DFT results

Crystal  Symmetry  Case  Functional  Remark  Result
Ca2MgPAs  Cmc21  +2.4% biaxial strain in the (010) plane, other dimensions held  WC  -  strain energy E_s 10.03 meV per atom; mean in-plane stress σ_∥ (positive = tensile) 2.624 GPa
Zn4TaTi  P4/mmm, tetragonal  -  r2SCAN meta-GGA  -  calculated E_g 0.0 eV
Ti3AlB  Pm-3m  -  mBEEF  -  atomic volume 15 Å³ per atom
Be2Si2P3Sb  C2  -  PET-OMat-S (machine-learned potential)  -  atomic volume 19 Å³ per atom
PtZrBa2O6  Fm-3m, cubic  -  HSE06 hybrid DFT  -  calculated minimum direct band gap 3.274 eV
Al2PSb  Cm, monoclinic  -  r2SCAN+SOC  -  ΔH_f -0.5 eV/atom
Cu3Rh2  R-3m, rhombohedral  -  r2SCAN meta-GGA  -  density of states within about 0.2 eV of the Fermi energy 0.841 states/eV per atom
Pt4IrCo  C2/m, monoclinic  -  DFT (PBEsol)  -  unit cell dimension a 4.704 Å; unit cell dimension b 8.198 Å; c 2.720 Å; ρ 20.03 g cm⁻³; avg. NN distance r_NN 2.687 Å; Ir–neighbour distance averaged over the 12 closest atoms 2.717 Å
AlCuAuZr  F-43m, cubic  same cell size and shape as ZrNiCuAl  EAM (force field)  without LO-TO splitting  top zone-centre optical mode 264 cm^-1
GaYCO  R-3m, rhombohedral  -  MACE-MPA-0 (machine-learned potential)  without LO-TO splitting  top zone-centre optical mode 560 cm^-1
SnC  Cm  -  HISS  -  density of states within about 0.4 eV of the Fermi energy 0.068 states/eV per atom
half-Heusler MgPtSb  F-43m  -1% biaxial strain in the (110) plane  PET-OMat-S (machine-learned potential)  -  atomic volume 21 Å³ per atom
CdNa2GeTe2Se2  C2, monoclinic  -  AM05  -  direction-averaged hole mass m_h (harmonic mean) 1.568 m0
CoRhP  P4/nmm, tetragonal  -  HSE06 hybrid DFT  -  atomic volume 11 Å³ per atom
TaRb2FrO4  I-42m, tetragonal  biaxial ε_∥ = +2%, (001) plane  r2SCAN meta-GGA  -  calculated minimum direct band gap 3.891 eV
Pt10WMn  C2/m, monoclinic  -  r2SCAN-L  not the ground state  electron spin polarization in an energy window around E_F 3.48 %; maximum local spin moment 4.000 Bohr magnetons
Al2GaAs3  I-4m2, tetragonal  at 3 gigapascals  GW (G0W0@r2SCAN)  -  calculated minimum direct band gap 2.318 eV
CsRb3S2  P-4m2  -  vdW-DF  -  atomic volume 43 Å³ per atom
Al2Ge4O11  P-1, triclinic  -  SevenNet-l3i5+D3(BJ) (machine-learned potential)  without LO-TO splitting  top zone-centre optical mode 1045 cm^-1
BClBrI  P21/m  at 3 GPa  RS-DDH  -  calculated E_g 4.9 eV
PbCdTeO6  P312, trigonal  same cell size and shape as CdSnTeO6  DFT (PBEsol)  -  frequency of the lowest Γ-point optical mode (negative values denote imaginary frequencies) 50.02 cm^-1
beta-Cu2HgI4  I-42m  -  BEEF-vdW  -  ΔH_f -0.4 eV/atom
Na3HF2  Immm, orthorhombic  -  DFT (PBEsol)  -  CBM effective mass 0.71 m0
La5ScIn2N2  I4/mmm  -  PET-OMat-S (machine-learned potential)  -  elastic-constant Debye temperature T_D 289.9 K
WSTe  R3m, rhombohedral  (0001)-plane biaxial strain: +2%, cell clamped out of plane  HSE06+D3(BJ)  -  calculated minimum direct band gap 1.759 eV
MoHf2Si6  C222, orthorhombic  -  DFT (PBEsol)  -  bulk resistivity at room temperature 18 μΩ·cm
TiSnS2Se2  Pm  at 4 GPa  HSE06+D3(BJ)  -  calculated E_g 0.0 eV
ZrHfS4  P-3m1, trigonal  -  r2SCAN+D3(BJ)  -  unit cell dimension a 3.645 Å; c 11.70 Å; ρ 4.908 g cm⁻³; avg. NN distance r_NN 2.548 Å
stannite HgCu2SiTe4  -  uniaxial strain ε = +1.6% along [100]  DFT (PBEsol)  without LO-TO splitting  top zone-centre optical mode 345 cm^-1
chalcopyrite CdGeP2  I-42d, tetragonal  uniaxial strain ε = -0.5% along [001]  DFT (PBEsol)  -  frequency of the lowest Γ-point optical mode (negative values denote imaginary frequencies) 59.86 cm^-1
CrPb4  Im-3m  -  PBEsol+SOC  not the ground state  magnetic moment 0.6 μB per atom
Sc2Pt2Ni2ZnIn  P-4m2  -  optPBE-vdW  -  atomic volume 16 Å³ per atom